Calculated properties

Task: estimate the PBE0-D3(BJ) result for gaseous WF5(NEt2).
Answer: dipole moment 5.80 D, HOMO energy level -8.12 eV, calculated E_gap (HOMO-LUMO) 4.46 eV, zero-point energy (ZPE) 398.0 kJ/mol, S° at T = 298 K 497 J/(mol K) and harmonic wavenumber of the most intense infrared absorption 677 cm^-1

Q: What does ωB97M-V without VV10//ωB97X-D3(BJ) give for gaseous Ru(allyl)Br(CO)2 (name: (allyl)bromodicarbonylruthenium)?
A: The dipole moment is 4.97 D.